Calculated properties

[r2SCAN+rVV10] clean (0001) facet of Ru, reaction [C4H9S]* + AlCl3 → Cl* + [C4H9S]AlCl2* at a full inhibitor layer of butanethiol (bound by BuSH → C4H9S* + ½ H2; 5.7 per nm²), less one molecule per cell,, lateral cell area: 1.57 nm² (remark: an unconfirmed saddle): Bader partial charge on the reacting Ru atom in the transition-state structure = 0.14 e, Bader partial charge on the reacting S atom in the transition-state structure = -0.62 e, Bader partial charge on the reacting Al atom in the transition-state structure = 2.23 e, Bader partial charge on the reacting Cl atom in the transition-state structure = -0.55 e